Computed values

With optB88-vdW//rev-vdW-DF2, we obtain for the surface reaction CC(CF$_{3}$)O_ads → CF$_{3}$CO_ads + C$_{ads}$ over Ru(0001) (remark: the same calculation in rev-vdW-DF2 missed its lab check) an activation barrier from the adsorbed reactant of 0.59 eV. With r2SCAN+rVV10//rev-vdW-DF2, we obtain for the reaction MoO(PhEt)* → Mo(PhEt)* + O* on Mo(110) (PhEt: ethylbenzene) (remark: the same calculation in rev-vdW-DF2 missed its lab check; the saddle has no imaginary mode on a rigid slab) an activation barrier from the adsorbed reactant of 0.83 eV. Calculations on the reaction RhO(EtCp)* → Rh(EtCp)* + O* on Rh(211) with RPBE//rev-vdW-DF2 (remark: a bond is so stretched that an adsorbate may be little more than its pieces; the barrier may be far too high, as the path may not begin at the reactant's lowest pose) yield an activation barrier from the adsorbed reactant of 0.53 eV. With optB88-vdW//rev-vdW-DF2, we obtain for CH$_{3}$C(O)$_{2}$CHC(CH$_{3}$)O(ads) → CH$_{3}$C(CH)O(ads) + CH$_{3}$C(O)O(ads) on Ir(111) (remark: the same calculation in rev-vdW-DF2 missed its lab check) an activation barrier from the adsorbed reactant of 0.15 eV.